PET-OMat-S (machine-learned potential) run on Sc4Au4SnGe3 in P-43m finished: κl,avg (300 K) = 8.178 W/mK, direction-averaged lattice contribution to the thermal conductivity at 300 K with every element isotopically pure = 8.212 W/mK
SevenNet-l3i5 (machine-learned potential) run on ErScO2 in R-3m finished: Voigt–Reuss–Hill shear modulus = 41.73 GPa, Hill Young's modulus EH = 108.5 GPa, C11 = 166.6 GPa, C12 = 66.21 GPa, C13 = 58.06 GPa, C33 = 127.6 GPa
r2SCAN run on LiMgAgTe2 in I-4m2 finished: formation enthalpy = -0.63 eV/atom
BEEF-vdW run on K3NaN4F2 in Cm finished: average DOS within approximately ±0.2 eV of the Fermi level = 0.469 states/eV per atom
PBEsol run on Nb4CN in P-3m1 finished: average DOS within approximately ±0.2 eV of the Fermi level = 0.404 states/eV per atom, Voigt–Reuss–Hill shear modulus = 116.2 GPa, Hill Young's modulus EH = 300.5 GPa, C11 = 435.8 GPa, C12 = 139.1 GPa, C13 = 151.4 GPa
PBEsol run on Ca2Au2AsBi in P3m1 finished: volume = 23.2 A^3/atom
HSE06+D3(BJ) run on Re3S5Se in P3m1 finished: volume = 17.1 A^3/atom
optB88-vdW run on PdPtAg10 in C2/m finished: average DOS within approximately ±0.4 eV of the Fermi level = 0.267 states/eV per atom